Computed values

r²SCAN on HSE06 geometries run on α-Al2O3 (R-3c), Ge on Al's site next to Hf on Al's site, charge -1, spin 1/2, about C3 symmetry, nucleus: Ge with 3 O at 2.01 Å, part of the defect and with the most spin (remark: the isotropic part lacks core polarization) finished: isotropic ⁷³Ge hyperfine coupling a = -167 MHz, axial ⁷³Ge hyperfine coupling b (A∥ = a + 2b) = -30.5 MHz
PBEsol on HSE06 geometries run on alpha-quartz GeO2 (No. 152), hafnium substituting for germanium neighboring the oxygen vacancy, charge +1, spin 1/2, about C1 symmetry, nucleus: Ge with 3 O at 1.77 to 1.78 Å, with the most spin (remark: this charge is never the stable one; the isotropic part lacks core polarization) finished: isotropic ⁷³Ge hyperfine coupling a = -602 MHz, axial ⁷³Ge hyperfine coupling b (A∥ = a + 2b) = -19.3 MHz
HSE run on diamond-cubic Ge (Fd-3m), Ga on Ge's site next to a vacancy of Ge, at the measured lattice, charge 0, spin 1/2, about Cs symmetry, nucleus: Ge with 3 Ge at 2.47 to 2.48 Å, with the most spin (remark: sensitive to the k-mesh; rough, as it's sensitive to the k-mesh; the isotropic part lacks core polarization) finished: isotropic ⁷³Ge hyperfine coupling a = -195 MHz, axial ⁷³Ge hyperfine coupling b (A∥ = a + 2b) = -17.3 MHz
DD-PBE0 on HSE06 geometries run on zincblende SiGe, silver substituting for silicon, an ordered alloy, charge +1, spin 1, about Cs symmetry, nucleus: Ge with 4 Si at 2.40 Å, 3.84 Å from the atom with the most spin, mean of 2 alike (remark: the isotropic part lacks core polarization) finished: isotropic ⁷³Ge hyperfine coupling a = -3.39 MHz, axial ⁷³Ge hyperfine coupling b (A∥ = a + 2b) = -1.05 MHz
DD-PBE0 on HSE06 geometries run on beta-Ga2O3 (C2/m), Ca on Ga's site next to Ge on Ga's site, charge +1, spin 1/2, on the Ga site with 4 O at a mean 1.84 Å and the Ga site with 6 O at a mean 2.00 Å, about C1 symmetry, nucleus: Ge with 4 O at 1.73 to 1.77 Å, part of the defect, 4.85 Å from the atom with the most spin (remark: the isotropic part lacks core polarization) finished: isotropic ⁷³Ge hyperfine coupling a = 0.10 MHz, axial ⁷³Ge hyperfine coupling b (A∥ = a + 2b) = -0.03 MHz
PBEsol on HSE06 geometries run on wurtzite AlN (No. 186), boron substituting for aluminum neighboring germanium substituting for aluminum, charge 0, spin 1/2, about C1 symmetry, nucleus: Ge with 4 N at 1.95 to 2.08 Å, part of the defect and with the most spin (remark: this charge is never the stable one; the isotropic part lacks core polarization) finished: isotropic ⁷³Ge hyperfine coupling a = -543 MHz, axial ⁷³Ge hyperfine coupling b (A∥ = a + 2b) = -6.10 MHz
DD-PBE0 on HSE06 geometries run on monoclinic ZrO2, germanium substituting for zirconium neighboring yttrium substituting for zirconium, charge 0, spin 1/2, about C1 symmetry, nucleus: Ge with 6 O at 1.86 to 2.02 Å, part of the defect, 2.87 Å from the atom with the most spin (remark: a lower, rearranged state exists; the isotropic part lacks core polarization) finished: isotropic ⁷³Ge hyperfine coupling a = 4.95 MHz, axial ⁷³Ge hyperfine coupling b (A∥ = a + 2b) = 0.18 MHz